crystal	symmetry	functional	result
Ca2Na3O6Os	C2/m	r2SCAN	electron density-of-states effective mass 12 m₀; conduction-band effective DOS at 300 K 1.1e+21 cm⁻³; E(next same-spin CB) − E(lowest CB) 0.00 eV; hole eff. mass 7.2 m₀; effective hole mass for density of states calculations 6.6 m₀; hole effective density of states (Nv) at 300 K 4.2e+20 cm⁻³
Sr3Co2Ga3	C2/m	r2SCAN	highest spin moment in any atom-centred sphere 1.50 μB